Computed values

crystal  space group  system  theory  remark  result
Cr3B4  Immm  -2.4% uniaxial strain along [001], other dimensions held  PET-MAD-S 1.6 (machine-learned potential)  -  strain energy per atom 8.481 meV atom⁻¹; uniaxial stress σ (positive in tension) -14.93 GPa
Fe3Pt2Ni3  R3m  -  PBEsol+DMFT  -  largest screened d-shell local moment in the paramagnetic phase 2.337 Bohr magnetons; largest instantaneous d-electron local moment 2.654 Bohr magnetons
Sr2Ni2As2N  C2/m  uniaxial strain ∥ [001]: +2%, transverse dimensions constant  HISS  -  theoretical band gap 0.00 eV
K2InGaTe4  C2  -  PET-MAD-S 1.6 (machine-learned potential)  -  compression modulus 18 GPa
CaNb2In4  I4/mmm  -  HSE  -  c33 201.1 GPa; c44 59.43 GPa; Hill-averaged Poisson ratio 0.247; longitudinal wave speed c_L in a polycrystal 4.825 km/s; isotropic aggregate V_S 2.797 km/s; Θ_D (elastic) 328.9 K
ScCsTe2O8  P-3m1  -  r²SCAN  -  ΔH_f -1.72 eV per atom
ZnAl4As4S  R3m  biaxially strained by -2.4% in the (0001) plane  HSE  -  electron band mass 0.33 m_e
Nb6Fe7  R-3m  external pressure of 4 GPa  HSE  -  theoretical band gap 0.00 eV
In5N3As2  I4/mmm  -  OFR2  doubtful: it includes the strain energy of another functional's geometry  ΔH_f 0.28 eV per atom
Hf4WCN4  I4mm  -  HSE  -  theoretical band gap 0.00 eV
HfPtTe4  P2/m  -  LDA  -  ΔH_f -0.44 eV per atom
Co2Pt2PdNi  P4mm  biaxially strained by -0.75% in the (001) plane  GGA-PBEsol  -  magnetic moment per atom 0.91 μB per atom
In5P2Bi2Sb  C2  -  GAM  -  volume per atom 34.8 A^3/atom
Fe3Si2  R-3m  under biaxial strain of -2.25% in the (0001) plane, other dimensions fixed  OFR2  -  near-Fermi-level density of states (DOS, window half-width ≈ 0.2 eV) 0.552 states/eV per atom; spin polarization near E_F -62.74 %; maximum local spin moment 1.666 Bohr magnetons; strain energy per atom 23.57 meV atom⁻¹; mean in-plane normal stress in the tension-positive convention -13.93 GPa
Hf6CoS2  P-62m  -  PET-OMat-S (machine-learned potential)  without LO-TO splitting  highest Γ-point phonon frequency 226 cm-1
V3Al  Pm-3n  -  r2SCAN+SOC  -  ΔH_f -0.16 eV per atom
B19 MoRh  Pmma  +1% biaxial strain in the (100) plane  r²SCAN  -  near-Fermi-level density of states (DOS, window half-width ≈ 0.2 eV) 0.807 states/eV per atom; mean magnitude of the group velocity on the Fermi surface 4.991 10⁵ m/s; strain energy per atom 4.625 meV atom⁻¹; mean in-plane normal stress in the tension-positive convention 5.210 GPa
oxammite (C2H10N2O5)  -  external pressure of 4 GPa  HSE06+D3(BJ)  -  theoretical band gap 5.02 eV
MoSeTe  P3m1  in the MnSeTe lattice  LDA (VWN)  -  near-Fermi-level density of states (DOS, window half-width ≈ 0.2 eV) 0.587 states/eV per atom; mean magnitude of the group velocity on the Fermi surface 1.698 10⁵ m/s
ScSe4  P4/mcc  -  r²SCAN  -  compression modulus 41 GPa
TiPt2Se3Te3  P31m  -  r²SCAN  -  theoretical smallest direct gap 0.215 eV
CdMoF6  P63/mmc  on the lattice of HgMoF6  r²SCAN  -  mean nearest-neighbour (NN) spacing 2.037 angstrom; average of the 12 shortest interatomic distances from the Cd site 3.210 angstrom
ZrPtS3Se  Pm  -  r2SCAN+rVV10  -  ΔH_f -1.07 eV per atom
LaPd3B  Pm-3m  in the YbPd3B lattice  HSE  -  near-Fermi-level density of states (DOS, window half-width ≈ 0.2 eV) 0.682 states/eV per atom